DFT results

formula & case & theory & remark & binding energy of the Ru 3d5/2 photoemission line (zero at the Fermi level, calibrated using one measured line) [eV] & Ru 3d5/2 binding energy shift relative to the substrate peak [eV] \\
\hline
Ru(0001) slab with H adatoms in threefold fcc sites at full monolayer coverage & surface Ru atom (bonded to 2 H and 9 Ru; level with the adsorbate-free surface's top heavy atom; one of 2 alike) beside reacted Mo(NMe2)4 (turned into C8H25MoN4 (with H from the slab, on Ru)), coverage 0.99 per nm² & PBEsol ΔSCF on r2SCAN+rVV10 geometries & its lab check passed, but had no case like this; other products may be lower & 279.68 & -0.31 \\